- RbHg2AsSe (I-4m2): GGA-PBEsol average volume per atom 32 Å^3/atom
- tetragonal Fe5Pd2PtNi2 (P4mm): PET-OMat-S (machine-learned potential) average volume per atom 13 Å^3/atom
- trigonal Mg2Hg2Se3Te (P3m1): GGA-PBE average volume per atom 31 Å^3/atom
- orthorhombic ZrTaSiGe (Pmn21): GGA-PBE average volume per atom 18 Å^3/atom